a-InGaZnO4, Zn atom (bonded to 4 O; 3.80 Å from the defect) at an O vacancy holding one H (charge -1; as H on metal; the missing O was bonded to 1 Ga and 2 Zn; nearest metals Ga at 1.7 Å, Zn at 1.9 Å, Zn at 2.1 Å, Ga at 3.2 Å and Ga at 3.6 Å) | r²SCAN (remark: not checked against measurements; a learned potential made the glass; it may ionize in a larger cell; metals trap two of the electrons, and in HSE06 such forms are almost never as stable as charge +1; without the cell's charged background, about 0.2 eV higher per unit of positive charge; with the core hole its sign may differ) | initial-state Zn 1s binding-energy shift (relative to its element's mean in the defect-free film): -0.46 eV | initial-state Zn 1s binding-energy shift (relative to the same atom without the defect): -0.04 eV